{"formula": "gallium(III) oxide (Ga2O3)", "sg": "No. 9", "case": "(1 1 0)-oriented surface", "xc": "DFT (r2SCAN)", "remark": "may be polar", "surface energy [J/m2]": 1.1}
{"formula": "Y4Mg3Tl(10-10) slab", "sg": "No. 166", "xc": "DFT (r2SCAN)", "work function [eV]": 3.3}
{"formula": "TiVP", "sg": "No. 62", "xc": "r2SCAN+DMFT at 600 K with a fixed double counting, paramagnetic", "paramagnet's gap by DMFT [eV]": 0.0, "mass enhancement by DMFT": 1.20, "electronic heat capacity coefficient γ by DMFT, per formula unit [mJ/(mol K²)]": 3.3, "largest instantaneous local moment along one axis by DMFT [μB]": 1.77, "paramagnet's largest lasting local moment along one axis by DMFT [μB]": 0.10}
{"formula": "ullmannite-type IrSbSe", "case": "carriers: electrons", "xc": "HSE06 with spin-orbit coupling where it matters, over all directions", "mean electron effective mass [m_e]": 1.44}
{"formula": "Cu6I5Br", "sg": "No. 156", "xc": "hybrid DFT (HSE06)", "calculated least direct gap [eV]": 2.56, "calculated band gap with spin-orbit coupling [eV]": 2.25}
{"formula": "defect chalcopyrite zinc thiogallate", "sg": "No. 82", "xc": "DFT (r2SCAN)", "net magnetic moment [μB/atom]": 0.0}
{"formula": "ordered TiSb0.5P0.5", "sg": "No. 194", "xc": "DFT (r2SCAN)", "formation energy [eV/atom]": -1.0}
{"formula": "Bi4MnFe3O12", "sg": "P1", "xc": "r2SCAN+U", "shear modulus [GPa]": 40, "Young's modulus [GPa]": 100}